1. lithium niobate-type ZnGeO3: HSE06 electronic permittivity 4.05, refractive index 2.01, birefringence 0.025, reflectance below the gap 0.113, electronic polarisability 5.71 Å³ per formula unit